r2SCAN run on alpha-WC, -2% equibiaxial strain in (0001) finished: near-Fermi-level density of states (DOS, window half-width ≈ 0.2 eV) = 0.141 states/eV per atom
PBE+D3(BJ) run on W3TaS4Se4 (P3m1) finished: cell volume per atom = 19 Å³/atom
PBEsol run on RuTiBa2O6 (P4/mmm), constrained to the Sr2TiRuO6 lattice (remark: doubtful) finished: magnetization M = 0.0 μB/atom
PBE run on Hf3Zr2TiN6 (Cm) finished: near-Fermi-level density of states (DOS, window half-width ≈ 0.4 eV) = 0.352 states/eV per atom
MACE-MPA-0 (machine-learned potential) run on TaScBa2O6 (P4/mmm) finished: arithmetic mean of the Voigt and Reuss shear moduli = 90.91 GPa, isotropic Young's modulus in the Voigt–Reuss–Hill (VRH) scheme = 226.2 GPa, elastic stiffness constant C11 = 290.4 GPa, elastic stiffness constant C12 = 90.58 GPa, elastic stiffness constant C13 = 81.45 GPa, elastic stiffness constant C33 = 242.5 GPa
HSEsol run on SnHf3O8 (P4/mmm) finished: calculated band-gap energy = 2.9 eV
PBE run on MoHfN2 (Imm2), -1% strain applied along the [100] axis finished: cell volume per atom = 11 Å³/atom
PBE run on GaIn6As7 (R3m) finished: cell parameter a = 4.336 angstrom, cell length c = 74.34 angstrom, volumetric mass density = 5.282 g/cm3, average nearest-neighbor distance ⟨dNN⟩ = 2.637 angstrom, shortest bond length from In to its first coordination sphere = 2.663 angstrom, maximum distance from In to its first-shell neighbors = 2.685 angstrom
PBE+D3(BJ) run on Te-I, (11-20) biaxial strain, ε∥ = +1.5%, ε⊥ = 0 finished: average nearest-neighbor distance ⟨dNN⟩ = 2.929 angstrom, shortest bond length from Te to its first coordination sphere = 2.927 angstrom, maximum distance from Te to its first-shell neighbors = 2.932 angstrom
non-SCC DFTB (tight binding) run on SiO2 (C222_1), +2% equibiaxial strain in (001) finished: strain-induced change in total energy = 2.657 meV per atom, mean in-plane stress σ∥ (positive = tensile) = 1.533 GPa
PBEsol run on γ-Ca2SiO4 (Pnma), -4.5% biaxial strain in the (001) plane, other dimensions held finished: me* = 0.59 m0
PET-MAD-S 1.6 (machine-learned potential) run on InAl2Ga3N3P3 (P31m) finished: elastic stiffness constant C44 = 52.18 GPa, Poisson's ratio (Voigt–Reuss–Hill average) = 0.269, Vickers hardness (empirical model) = 9.533 GPa, speed of sound (longitudinal, polycrystalline) = 6.683 km/s, polycrystalline transverse sound velocity = 3.755 km/s, Debye temperature from elastic constants = 495.2 K
PBEsol run on Ti2CSi (R-3m), +1.5% biaxial strain in the (10-10) plane, other dimensions held finished: average nearest-neighbor distance ⟨dNN⟩ = 2.259 angstrom, shortest bond length from C to its first coordination sphere = 2.104 angstrom, maximum distance from C to its first-shell neighbors = 2.116 angstrom
WC run on Ga2PSb (R3m), pressure: 8 GPa finished: near-Fermi-level density of states (DOS, window half-width ≈ 0.2 eV) = 0.032 states/eV per atom
PET-OMat-S (machine-learned potential) run on Co2CdMgO4 (R3m) finished: K0 = 111 GPa
LDA run on AlAuO2 (P4/mmm) finished: mean magnitude of the group velocity on the Fermi surface = 2.176 10⁵ m/s